First-principles data

Formula; Symmetry; Case; Theory; Remark; Result
ordered WSe₁.₅Te₀.₅; No. 156; -2% [11-20] uniaxial strain; HSE06@PBE; -; theoretical band gap 1.27 eV
Mg₃MnO₄; No. 12; +1.5% [001] uniaxial strain; DFT-PBEsol; -; "largest spin moment on one atom 4.045 μB; energy relative to the unstrained cell 1.735 meV/atom; uniaxial stress, positive in tension 3.764 GPa"
Hf₅C₂N₃; No. 139; +2.4% [001] uniaxial strain; DFT-PBEsol; -; theoretical band gap 0.00 eV
MnMgSe₂; No. 160; -; MACE-MPA-0 (machine-learned potential); not the ground state; lowest optical phonon at the zone centre (negative if imaginary) 46.92 cm⁻¹